With hybrid DFT (HSE06), we obtain for Sr<sub>2</sub>BaO<sub>3</sub> [Immm, no. 71] (Imm2 order) an a-axis length of 3.721 Å, a lattice parameter b of 5.293 Å, a c-axis lattice parameter of 11.24 Å, a density of 5.406 g/cm^3 and an average nearest-neighbor distance ⟨d<sub>NN</sub>⟩ of 2.575 Å.